DFT-r2SCAN predicts that the (110) facet of U2Pt2In (space group P4/mbm, #127) (outermost layer a half-occupied layer of In, subsurface U) has a surface energy σ of 1.50 J/m².